Calculations on the band of the antisymmetric N-C stretch of CH3 bonded to N (mixed with the rock of CH3 bonded to N; one mode per cell) at the reacting site after the step N-H* + HfCp(NMe2)3 → N-Hf(C5H5)(NMe2)2* + HNMe2 on β-Si3N4(0001) with NH2 and NH coverages of 6.0 and 6.0 nm⁻² (cell covering 1.5 square nanometres) with rev-vdW-DF2 (remark: not checked against measurements; the product may have lower forms) yield an IR intensity per cell from the dynamic dipole normal to the surface of 22 km/mol. Calculations on the band of the skeletal bend at CH2 bonded to C and N (one mode per cell) at the reacting site after the step Hf(NEtMe)4 → Hf(NEtMe)3* + NEtMe* on adsorbate-free Si(100) with tilted dimers in a p(2×2) arrangement (cell covering 1.2 square nanometres) with r2SCAN+rVV10 (remark: not checked against measurements; this method's intensities are noisy on Si and Ge, and weak ones by twofold or more; the product may have lower forms) yield an IR intensity per cell from the dynamic dipole normal to the surface of 0.4 km/mol. Calculations on the band of the umbrella of CH3 bonded to O (3 modes per cell) at the reacting site after the step O-H* + Hf(OMe)4 → O-Hf(OMe)3* + MeOH on α-Al2O3(0001) (hydroxylated, bridging OH: 15.3 nm⁻²) (cell covering 1.4 square nanometres) with GGA-PBEsol (remark: not checked against measurements; the product may have lower forms) yield an IR intensity per cell from the dynamic dipole normal to the surface of 0.4 km/mol. Calculations on the band of the rock of CH2 bonded to C and N (mixed with the rock of CH3 bonded to C; rock of CH3 bonded to N; the higher in wavenumber of 2 such; one mode per cell) at the reacting site after the step N-H* + Hf(NEtMe)4 → N-Hf(NEtMe)3* + HNEtMe on α-cristobalite SiO2(101) with 4.9 NH2 per nm² (1.6 nm² cell) with GGA-PBEsol (remark: not checked against measurements; one of several forms of this termination; the product may have lower forms; rough, from few k-points) yield an in-plane IR intensity per cell (x + y) of 6.3 km/mol. Calculations on the band of the Ge-H stretch of GeH bonded to three Ge (3 modes per cell) at the reacting site after the step Ge-H* + Hf(NMe2)4 → Ge-Hf(NMe2)3* + HNMe2 on dimerized Ge(100) slab (2×1 reconstruction, one terminal H per dimer atom) (cell covering 1.3 square nanometres) with GGA-PBEsol (remark: not checked against measurements; the product may have lower forms; rough, from few k-points) yield an in-plane IR intensity per cell (x + y) of 160 km/mol. Calculations on the band of the N-H stretch of weakly hydrogen-bonded NH bonded to three Al (2 modes per cell) at the reacting site before the step N-H* + SiMe3(NMe2) → N-SiMe3* + HNMe2 on AlN(10-10) with NH2 and H coadsorbed one per site on all first-layer Al and N atoms respectively (cell covering 0.9 square nanometres) with rev-vdW-DF2 (remark: not checked against measurements) yield an IR intensity per cell from the dynamic dipole normal to the surface of 35 km/mol. Calculations on the band of the umbrella of CH3 bonded to Si (3 modes per cell) at the reacting site after the step O-H* + SiMe3(NMe2) → O-SiMe3* + HNMe2 on hydroxylated monoclinic HfO2(-111), with 2.3 terminal OH and 2.3 bridging OH per nm² (1.3 nm² cell) with GGA-PBEsol (remark: not checked against measurements; the product may have lower forms) yield an IR intensity per cell from the dynamic dipole normal to the surface of 15 km/mol. With r2SCAN+rVV10, we obtain for the band of the rock of CH3 bonded to Si (the highest in wavenumber of 3 such; 3 modes per cell) at the reacting site after the step O-H* + SiMe3(NMe2) → O-SiMe3* + HNMe2 on hydroxylated bixbyite In2O3(111) slab carrying 3.4 bridge-bonded OH per nm² (cell covering 1.8 square nanometres) (remark: not checked against measurements; noisy force constants; the product may have lower forms) an IR intensity per cell from the dynamic dipole normal to the surface of 13 km/mol.